Simulation summary

Within HISS, a pair made of a F interstitial and a H interstitial in m-hafnium oxide (net spin 1 μB at charge -1 and 0 μB at charge -2, in a metastable form at charge -2) (remark: one charge is never the lowest (negative U); a lower electronic state was found; the pair isn't bound at some charges; one charge would lose its carrier to a band; the host also self-traps holes; such values missed their lab check) is found to have an Eem^vert (h⁺ capture, initial q = -2) of 5.73 eV.
Within HISS, Nb on the Si site in beta-silicon nitride [P6₃/m] (net spin 0 μB at charge -3 and 1 μB at charge -4, in a metastable form at charge -3) (remark: one charge is never the lowest (negative U); an unsure charge correction; such values missed their lab check) is found to have a vertical emission energy for radiative electron capture at charge state -3 of 0.39 eV, an E_abs for electron photoemission to the conduction band from q = -4 (vertical) of 1.98 eV, an Eem^vert (h⁺ capture, initial q = -4) of 4.65 eV and a vertical absorption energy for exciting a valence band electron to the defect at charge -3 of 6.23 eV.
Cr on the Zr site in m-zirconia (net spin 3 μB at charge -1 and 4 μB at charge -2) was studied in DD-r²SCAN (remark: the host also self-traps holes; such values missed their lab check), where its Eem^vert (h⁺ capture, initial q = -2) equals 2.65 eV.
Within HISS, a monovacancy in c-silicon (net spin 1 μB at charge +1 and 0 μB at charge 0) (remark: the spin is unsure; a lower electronic state was found; may be wrong, to judge by measurements; such values missed their lab check) is found to have a vertical emission energy for radiative electron capture at charge state +1 of 0.28 eV and a vertical absorption energy for exciting a valence band electron to the defect at charge +1 of 1.13 eV.
P on O's site in alpha-quartz SiO2 [P3221] (net spin 1 μB at charge +4 and 0 μB at charge +3, in a metastable form at charge +4) was studied in r²SCAN (remark: it has rearranged away from the named sites; one charge is never the lowest (negative U); an unsure charge correction; one charge would lose its carrier to a band; such energies were too low in their lab check), where its vertical emission energy for radiative electron capture at charge state +4 equals 4.00 eV and its vertical absorption energy for exciting a valence band electron to the defect at charge +4 equals 2.61 eV.
A pair made of O on the C site and a Si vacancy in 4H-silicon carbide (on the hexagonal site of C and the quasi-cubic site of Si, net spin 1 μB at charge -1 and 0 μB at charge -2) was studied in HISS (remark: such values missed their lab check), where its vertical emission energy for radiative electron capture at charge state -1 equals 0.51 eV, its E_abs for electron photoemission to the conduction band from q = -2 (vertical) equals 1.44 eV, its Eem^vert (h⁺ capture, initial q = -2) equals 2.24 eV and its vertical absorption energy for exciting a valence band electron to the defect at charge -1 equals 3.17 eV.
Te on the O site in beta-gallium oxide (on the O site with 3 Ga neighbours at a mean 1.91 Å, net spin 1 μB at charge +5 and 0 μB at charge +4) was studied in HSE (remark: it has rearranged away from the named sites; one charge is never the lowest (negative U); the same atoms are lower as another defect; an unsure charge correction; such energies were too low in their lab check), where its vertical emission energy for radiative electron capture at charge state +5 equals 1.83 eV.
Sr on the Ga site in wurtzite gallium nitride (net spin 2 μB at charge +1 and 1 μB at charge 0) was studied in r²SCAN (remark: one charge would lose its carrier to a band; such energies were too low in their lab check), where its vertical emission energy for radiative electron capture at charge state +1 equals 2.15 eV and its vertical absorption energy for exciting a valence band electron to the defect at charge +1 equals 0.21 eV.